Simulation summary

According to LDA+U, ordered CoPTe0.625Se0.375 (P1, no. 1) (remark: doubtful: it includes the strain energy of another functional's geometry) has a CoPSe–CoPTe mixing energy (Pbca endmembers as reference) of 19.66 meV per atom.